DFT results

At the HSE06 at r2SCAN's lattice level, interstitial O in wurtzite AlN (P63mc) (charge -2, C3v symmetry) shows a mean separation of the defect's oxygen atom from 3 neighbouring aluminum atoms of 1.791 Å.